Within DFT-HSE06, the (100) surface of LaBi3 (space group I4/mmm) (9.4 Å film) is found to have a work function φ of 3.7 eV. Within r2SCAN+SOC, the intermetallic Ag4Zn5(1 0 0) surface (space group I4/mmm) (12.4 Å thick film) is found to have a work function φ of 4.2 eV. Within DFT-r2SCAN, the (1 0 0) surface plane of In2BiO5 (indium bismuth oxide) (space group C2/c) (10.3 Å thick film) (remark: doubtful: the cell's symmetry or starting geometry may have kept it from a lower structure) is found to have a work function φ of 5.6 eV. the intermetallic YGa6(1 0 1) surface (space group P4/nbm) (9.2 Å thick film) was studied in DFT-PBEsol, where its work function φ equals 4.3 eV. Within DFT-PBEsol, the intermetallic Ti5Pd3(1 1 0) surface (space group P4/mmm) (6.1 Å thick film) is found to have a work function φ of 4.1 eV. A (010) film of intermetallic Al2Cu (roughly 8 Å in thickness, a {110} face of the cubic parent, outermost copper substituted with nickel) was studied in DFT-PBEsol, where its work function φ equals 4.0 eV. the intermetallic RhPtNiAl3(1 1 0) surface (space group P4mm) (6.2 Å thick film) was studied in DFT-PBEsol, where its work function φ equals 4.9 eV. the Sc2Mn2CSi2(1 0 0) surface (space group I4/mmm) (3.8 Å thick film) was studied in DFT-HSE06, where its work function φ equals 3.6 eV. Within optB88-vdW, the intermetallic BaIr4In6(1 0 0) surface (space group I-42m) (10.5 Å thick film) is found to have a work function φ of 3.9 eV. The (11-20) surface of TiNb2Ru3 (space group P-3m1) (8.8 Å film) was studied in DFT-PBEsol, where its work function φ equals 4.5 eV. Within DFT-r2SCAN, the (110) surface of ZrCoNiSn (space group F-43m) (11.0 Å film) is found to have a work function φ of 4.0 eV. the intermetallic FeIr2Rh(1 0 0) surface (space group I4/mmm) (5.7 Å thick film) was studied in TM, where its work function φ equals 5.1 eV. The (11-20) surface of HfTa2NbC4 (space group R3m) (7.9 Å film) was studied in DFT-r2SCAN, where its work function φ equals 3.7 eV. The (100) surface of ZrAu (space group P4/nmm) (12.3 Å film) was studied in DFT-PBEsol, where its work function φ equals 3.6 eV. Within DFT-PBEsol, the (10-10) surface of LaPd2Ga (space group P63/mmc) (11.4 Å film) is found to have a work function φ of 3.4 eV. The (1 0 1) surface plane of Fe2CoB2 (iron cobalt boride) (space group P4/mbm) (6.3 Å thick film) was studied in DFT-PBEsol, where its work function φ equals 4.7 eV.